Calculated properties

PbPO2Br (I4mm, tetragonal) | HSE06 hybrid DFT | calculated band gap 1.46 eV